First-principles data

CdAl2SnO6 [No. 164] / MACE-MPA-0+D3(BJ) (machine-learned potential) / isotropic shear modulus μ (Hill approximation): 50.59 GPa / VRH-averaged elastic modulus E: 133.0 GPa / elastic modulus C11: 254.4 GPa / elastic modulus C12: 118.1 GPa / elastic modulus C13: 104.9 GPa / elastic modulus C33: 99.09 GPa